Simulation summary

At the Boltzmann equation in r²SCAN+rVV10 level, Tl2SnTe5 [I4/mcm, tetragonal] (temperature: 300) shows a mean ratio of phonon line width to phonon frequency at 300 K (DFT-BTE, r2SCAN) of 13.31 %. At the r²SCAN+rVV10 level, the (100) facet of MgCd2As2 [P42/nmc, tetragonal] shows a surface energy per unit area of 0.70 J m⁻². At the r²SCAN+U, with HSE06's ε∞ level, Na6Fe3(PO4)4 [I-43d, cubic] shows a top of the phonon spectrum at Γ with the LO–TO correction applied of 1125 cm^-1 and a 1/ε_∞ − 1/ε_0 of 0.303. According to r2SCAN meta-GGA, In5ZrO6(OH)6 [P1, triclinic] has a total magnetic moment per atom of 0.00 μB/atom.